Calculated properties

SrCaPd$_{2}$O$_{6}$ (strontium calcium palladium oxide) (Amm2, #38), uniaxial strain ∥ [010]: -2.4%, transverse dimensions constant by HSE06 hybrid DFT -> calculated smallest direct gap 2.195 eV